Calculated properties

- InGaZnO₄ in the amorphous phase, O atom (neighbours Ga at 1.81 Å (which has 4 O), Zn at 1.96 Å (4 O), In at 2.00 Å (4 O); 2.56 Å from the defect) at an O vacancy (charge +2; the missing O was bonded to 2 In and 1 Zn; nearest metals In at 2.0 Å, In at 2.1 Å, Zn at 2.8 Å, Zn at 3.5 Å and Ga at 3.6 Å), 1 eV broadening applied, energy calibrant: measured ZnO peak: LAK with a full core hole on r2SCAN geometries (remark: such values missed their lab check; a learned potential made the glass; includes a lasting rearrangement of the glass) O K-edge absorption onset at a cross section of 0.25 Mb 530.84 eV, O K-edge XAS intensity-weighted average energy (IWAE, 528–548 eV) 538.59 eV, O K-edge XANES peak energy (peak 1 of 3) 536.4 eV, O K-edge absorption peak energy (2nd of 3 peaks) 539.1 eV, position of the 3rd of 3 oxygen K-edge X-ray absorption peaks 544.7 eV